fluorinated monoclinic HfO2(001), with 7.6 bridging F per nm², F atom (bonded to C, and to Hf of the surface) of intact adsorbed CHF3, coverage 0.95 per nm²
functional: r2SCAN+rVV10
remark: one of several forms of this termination; the surface is metastable, as it has a lower form
bond length F-C: 1.41 Å
bond length F-Hf (to the surface): 2.39 Å
height above the adsorbate-free surface's top heavy atom: 1.1 Å

4H-silicon carbide, pair made of an interstitial fluorine atom and a silicon vacancy defect, 4H structure, net charge -2, Cs-symmetric geometry
functional: HSE06 at r2SCAN's lattice
bond length F-C (at the defect): 1.406 Å

hydroxylated MgO(111) (13.1 bridging OH/nm²), F atom (bonded to C; accepting an H bond from O; one of 2 alike) of intact adsorbed CF2, at a coverage of 1.09/nm²
functional: r2SCAN+rVV10
remark: at best metastable, as a reacted form is lower
bond length F-C: 1.42 Å
hydrogen-bond length from H to its acceptor (accepted from O): 2.19 Å
height above the adsorbate-free surface's top heavy atom: 2.3 Å

amorphous Si2N2O with 1.7 NH2, 3.4 OH and 3.4 NH per nm², F atom (in C2HF3O2; bonded to C; one of 3 alike) of reacted CF3COOH (inserted into a surface Si-N bond), coverage 0.85 per nm²
functional: r2SCAN+rVV10
remark: one small patch, and a learned potential made the glass; the surface is metastable, as it has a lower form; other products may be lower
bond length F-C: 1.35 Å
height above the adsorbate-free surface's top heavy atom: 2.1 Å